{"formula": "Co4Pt", "sg": "I4/m", "xc": "r2SCAN meta-GGA", "local magnetic moment on Co [Bohr magnetons]": 2.04, "local magnetic moment on Pt [Bohr magnetons]": 0.40}
{"formula": "FeCoIr3", "sg": "R3m", "xc": "r2SCAN meta-GGA", "local magnetic moment on Fe [Bohr magnetons]": 3.05, "local magnetic moment on Co [Bohr magnetons]": -2.04}
{"formula": "Fe2CoGaN", "sg": "P4/mmm", "xc": "r2SCAN meta-GGA", "local magnetic moment on Fe [Bohr magnetons]": 2.09, "local magnetic moment on Co [Bohr magnetons]": 1.13, "local magnetic moment on Ga [Bohr magnetons]": -0.14, "local magnetic moment on N [Bohr magnetons]": 0.07}
{"formula": "Co2AlGe", "sg": "P4/mmm", "xc": "r2SCAN meta-GGA", "local magnetic moment on Co [Bohr magnetons]": 0.79, "local magnetic moment on Al [Bohr magnetons]": -0.04}
{"formula": "YFe3Co2", "sg": "P6/mmm", "xc": "r2SCAN meta-GGA", "local magnetic moment on Y [Bohr magnetons]": -0.31, "local magnetic moment on Fe [Bohr magnetons]": 2.84, "local magnetic moment on Co [Bohr magnetons]": 1.86}
{"formula": "Tl3Ce3PaSe8", "sg": "R-3m", "xc": "r2SCAN+rVV10", "local magnetic moment on Ce [Bohr magnetons]": 1.01, "local magnetic moment on Pa [Bohr magnetons]": 0.94}
{"formula": "BaInO3", "sg": "Pm-3m", "xc": "r2SCAN meta-GGA", "local magnetic moment on In [Bohr magnetons]": 0.03, "local magnetic moment on O [Bohr magnetons]": 0.33}
{"formula": "BaFePoO6", "sg": "C2", "xc": "r2SCAN+U", "local magnetic moment on Fe [Bohr magnetons]": 3.35}
{"formula": "CaAcOsO6", "sg": "P312", "xc": "r2SCAN meta-GGA", "local magnetic moment on Os [Bohr magnetons]": 0.45}
{"formula": "V6NiGe", "sg": "Pm-3", "xc": "r2SCAN meta-GGA", "local magnetic moment on V [Bohr magnetons]": 0.34, "local magnetic moment on Ni [Bohr magnetons]": 0.41}
{"formula": "TlCuCr4Se8", "sg": "F-43m", "xc": "r2SCAN meta-GGA", "local magnetic moment on Cu [Bohr magnetons]": -0.09, "local magnetic moment on Cr [Bohr magnetons]": 2.94}
{"formula": "Sr2Ir2Zn", "sg": "Immm", "xc": "r2SCAN meta-GGA", "local magnetic moment on Ir [Bohr magnetons]": 0.40}
{"formula": "CuPdF4", "sg": "P21/c", "xc": "r2SCAN+U", "local magnetic moment on Cu [Bohr magnetons]": 0.76, "local magnetic moment on Pd [Bohr magnetons]": 0.03}
{"formula": "Co2NiSi", "sg": "Fm-3m", "xc": "r2SCAN meta-GGA", "local magnetic moment on Co [Bohr magnetons]": 1.39, "local magnetic moment on Ni [Bohr magnetons]": 0.77, "local magnetic moment on Si [Bohr magnetons]": -0.05}
{"formula": "PuBr2Cl6", "sg": "C2/c", "xc": "r2SCAN+rVV10", "local magnetic moment on Pu [Bohr magnetons]": 3.81}
{"formula": "Cs2VI5Cl", "sg": "Cm", "xc": "r2SCAN+U+rVV10", "local magnetic moment on V [Bohr magnetons]": 1.51, "local magnetic moment on Cl [Bohr magnetons]": -0.04}